DFT results

At the r2SCAN with the coupling to phonons level, fluorite-type NbH2 [Fm-3m] shows a r2SCAN Sommerfeld coefficient of 3.12 mJ/(mol K²).